Q: What does PBE give for trigonal Sn3Se4Te2 (P-3m1, no. 164)?
A: The electronic DOS in a window of about ±0.2 eV centered on the Fermi energy is 0.257 states/eV per atom.